First-principles data

gaseous RhH(SiHCl2)Cl(PF3); ωB97X-D3(BJ); total dipole moment: 2.74 D
gas-phase reaction Al(CH2CHCH2)(CH3)2 → Al(CH3) + CH3CH2CHCH2; transition-state theory on ωB97M-V//PBE0-D3(BJ) with Lindemann falloff (remark: this method missed its lab check on main-group rates); log10 of the first-order rate constant in s⁻¹ at 300 °C under 100 Pa of N2: -10.8
anatase (TiO2), Cu_Ti center, charge 0, spin 3/2, about C2v symmetry, nucleus: Ti with 6 O at 1.88 to 1.98 Å, 3.75 Å from the atom with the most spin, mean of 2 alike; HSE06 (remark: not checked against measurements; a lower, rearranged state exists); nuclear quadrupole coupling constant C_Q of ⁴⁷Ti: -7.57 MHz; η_Q: 0.41
CH3C adlayer on the N-terminated ε-TaN(10-11) surface, 1.12 nm² cell; optB88-vdW//rev-vdW-DF2 (remark: not checked against measurements; the surface itself rearranges; at best metastable in rev-vdW-DF2; lies above a mixture of thinner and denser layers in rev-vdW-DF2); E_f per adsorbate at 8.9 nm⁻² (average, referenced to CH4(g) and H2(g)): 2.17 eV
Mo(C2H4)I3 adsorbed on the Mo(110) surface; rev-vdW-DF2 (remark: this method missed its lab check; some starts fell apart, so it may be short-lived); formation energy relative to Mo(s), CH4(g), HI(g) and H2(g): -5.46 eV
gaseous Se(NEtMe)(OH), name: (ethylmethylamido)(hydroxo)selenium; binary-encounter-Bethe (BEB) theory on Hartree-Fock orbitals with an ωB97M-V threshold (remark: not checked against measurements); total electron-impact ionization cross section at 70 eV: 15.6 Å²; total electron-impact ionization cross section at 100 eV: 15.3 Å²; total electron-impact ionization cross section at 200 eV: 12.2 Å²; total electron-impact ionization cross section at 500 eV: 7.17 Å²; total electron-impact ionization cross section at 1000 eV: 4.35 Å²
CaMgPd (Pnma), r2SCAN structure, axes b < a < c; PBEsol + Boltzmann transport with a constant mean free path (remark: the same calculation in r2SCAN missed its lab check); single-band carrier concentration at 295 K from the absolute value of the mean R_H: 5.71 ×10²² cm⁻³; ratio of Hall mobility to mean free path (in nm) at 295 K: 0.662 cm²/(V s)
alpha-GeTe (R3m), Si_Te center, with the pure elements as reservoirs; rev-vdW-DF2 with HSE06 band edges (remark: not checked against measurements); formation energy ΔE_f with the Fermi level at the center of the bandgap: 0.92 eV; most stable charge state with the Fermi level at midgap: -2 e
the reaction Ta(CH3C(CH2)(CH3)N)(N(CH3)2)3* → Ta(N(CH3)2)3* + CH3C(CH2)(CH3)N* on Al-terminated Al3Ta(110); r2SCAN+rVV10//rev-vdW-DF2 (remark: the same calculation in rev-vdW-DF2 missed its lab check); activation energy from the adsorbed reactant: 2.36 eV
gas-phase reaction AlMe2(OtBu) → AlMe(OtBu) + Me; a collision-limit estimate on ωB97M(2)//PBE0-D3(BJ) (remark: not checked against measurements); log₁₀ of the upper-bound high-pressure-limit rate coefficient in s⁻¹ at 200 °C: -20.5; log₁₀ of the upper-bound high-pressure-limit rate coefficient in s⁻¹ at 300 °C: -13.7; log₁₀ of the upper-bound high-pressure-limit rate coefficient in s⁻¹ at 400 °C: -9.0
bare W(110) surface, ordered monolayer of the phosphonic acid C6H7O3P (R-PO(OH)2 → RPO3H* + ½ H2, R = phenyl), 4.72 molecules per nm², 2 per cell; optB88-vdW on rev-vdW-DF2 geometries (remark: this kind of calculation missed its lab check; such changes were mostly too negative; noisy by about 0.05 eV); work function change upon coating: -3.06 eV
reaction of HF with SiH(NH2)2(SiH3) in water to give SiHF(NH2)2 and SiH4, undissociated molecules at 1 mol/L in pure water, no explicit solvent; r2SCAN-D4/SMD//B3LYP-D4 (remark: checked against only a few measurements; the continuum hydrates HF too weakly); G(products) − G(reactants) at 25 °C: -164.9 kJ mol⁻¹
hydroxylated α-Al2O3(0001) (15.3 bridging OH/nm²), gain peak (mostly the antisymmetric deformation of CH3 bonded to C) in the infrared difference spectrum (after less before, reacting groups only, field normal to the surface, 20 cm-1 line width) of the step O-H* + Hf(MeCp)2Me(OMe) → O-Hf(MeCp)2(OMe)* + CH4, 1.4 nm² cell; r2SCAN+rVV10 (remark: such values missed their lab check in r2SCAN+rVV10; the product may have lower forms); harmonic frequency: 1476 cm^-1
monoclinic (P21/c) ZrO2 with Sr on 6.25% of the cation sites and compensating vacancies on 3.12% of the O sites, with the dopants filling adjacent cation planes in turn, normal to the polar phase's c axis, stress-free, Zr30Sr2O62 cell; r2SCAN+rVV10; average low-frequency dielectric constant at constant strain: 19.4; lowest principal static κ at fixed strain: 16.7; intermediate principal static dielectric constant (strain-clamped): 20.0; largest principal static dielectric constant at fixed strain: 21.5
zinc-blende SiC, Ga_C center, charge -1, no free-carrier scattering, 1e20 defects/cm³; r2SCAN + T-matrix and Boltzmann transport (remark: this method missed its lab check on dopants that give free carriers; the defect's scattering is probably a little low; may not be converged in the phonon mesh); κ_lat(200 K): 302 W m⁻¹ K⁻¹; κ_lat(400 K): 168 W m⁻¹ K⁻¹; κ_lat(600 K): 120 W m⁻¹ K⁻¹
clean (100) face of TiN versus amorphous Si3N4 carrying 4.3 NH2 and 4.3 NH groups per square nanometer, initial uptake of bis(cyclopentadienyl)ruthenium after the inhibitor trimethoxy(propyl)silane (100 Pa; a layer with a one-molecule gap in each cell wherever it stays), precursor at 10 Pa; transition-state theory on rev-vdW-DF2//r2SCAN+rVV10 (no better than guessing on published processes) (remark: this method missed its lab check on sticking probabilities; first steps on ideal surfaces, not a film's selectivity; one patch of a glass that a learned potential made; the limits are for a further step that takes 1 s or no time; the slab has a lower form; this approach missed its lab check on selectivity); lower limit of log10(uptake rate on TiN(100) / uptake rate on Si3N4) at 150 °C: 11.9; lower limit of log10(uptake rate on TiN(100) / uptake rate on Si3N4) at 250 °C: 9.8; lower limit of log10(uptake rate on TiN(100) / uptake rate on Si3N4) at 350 °C: 8.4; upper limit of lg(R_TiN(100)/R_Si3N4) at T = 150 °C: 16.9; upper limit of lg(R_TiN(100)/R_Si3N4) at T = 250 °C: 13.9; upper limit of lg(R_TiN(100)/R_Si3N4) at T = 350 °C: 11.8